Computed values

We ran PBE on an isolated sheet of NiOCl and found that its density of states within about 0.2 eV of the Fermi energy is 0.657 states/eV per atom, its DOS spin polarization near E_F is 39.11 % and its maximum local spin moment is 0.518 μB.
When an isolated sheet of ordered Ti₀.₅Zr₀.₅BiBr is calculated with LDA (VWN) (remark: doubtful), the density of states within about 0.2 eV of the Fermi energy is 0.618 states/eV per atom.
When LuIn3 (Pm-3m) is calculated with PBEsol, the density of states within about 0.2 eV of the Fermi energy is 0.421 states/eV per atom, the shear modulus (VRH average) is 28.67 GPa, the E_VRH is 74.75 GPa, the c11 is 98.65 GPa, the c12 is 45.77 GPa and the c44 is 30.27 GPa.
We ran r2SCAN+SOC on L12 ThRh₃ and found that its density of states within about 0.2 eV of the Fermi energy is 0.836 states/eV per atom and its avg. Fermi velocity v_F is 4.539 10⁵ m/s.